Computed values

Calculations on ZnB2O4 (space group I-4) with DFT (r2SCAN) yield an electronic permittivity by r2SCAN of 3.16. Calculations on the (210) surface of Fe2C (space group Pnnm) with DFT (r2SCAN) yield a surface energy of 2.12 J/m2. With DFT (r2SCAN), we obtain for PdSiO<sub>3</sub> (space group R-3, no. 148) a volume of 16.6 Å³/atom. Calculations on GdMg<sub>7</sub>Hg<sub>24</sub>SbTe<sub>31</sub> (space group R3m, no. 160) with r²SCAN+rVV10 (remark: the magnetic order is undecided) yield a largest atomic moment of 7.02 μB, a magnetisation of 0.04 T and a lead of parallel spins over the best other order of 0.0 meV per magnetic atom. Calculations on hydrogen in an interstitial position in DyNiTl (space group P-62m, no. 189) with DFT (r2SCAN) (remark: in a cell of 18 atoms) yield a binding energy of one added H atom of 0.85 eV and a volume that one added H atom takes up of 1.8 Å³. Calculations on pyrochlore cadmium pyrotantalate with hybrid DFT (HSE06) yield a theoretical band gap of 3.65 eV. Experiment gives it a band gap of 3.35 eV. With r²SCAN+rVV10, we obtain for MgNi<sub>8</sub>Zn<sub>11</sub>Ge<sub>4</sub> (space group Imm2, no. 44) a shear modulus of 56 GPa and a Young's modulus of 148 GPa. Calculations on the (001) surface of Li<sub>4</sub>Sr<sub>4</sub>Sb<sub>3</sub>As (space group Pmn2<sub>1</sub>, no. 31) with r²SCAN+rVV10 yield a surface energy of 0.84 J/m2.